Simulation summary

Formula	System	Method	Remark	Si 2p3/2 core-electron binding energy (CEBE) from the adsorbate-free substrate's vacuum level on a scale anchored to one measured line [eV]	Si 2p3/2 relative binding energy (substrate line set to zero) [eV]	Initial-state contribution to the substrate-referenced silicon 2p3/2 binding-energy shift [eV]	Final-state term of ΔEB(Si 2p3/2) relative to the substrate peak [eV]
H-terminated Si(111) (one H per top-layer Si atom)	surface Si atom (bonded to H and 2 Si, and to O of the adsorbate; 0.3 Å above the adsorbate-free surface's top heavy atom) beside reacted MoO2Cl2 (split into Cl2MoO (on H and Si) and O (on Si)), surface concentration Γ = 0.87 nm⁻²	r²SCAN ΔSCF on r²SCAN+rVV10 geometries	its lab check passed, but had no case like this; other products may be lower	104.96	0.97	0.43	0.54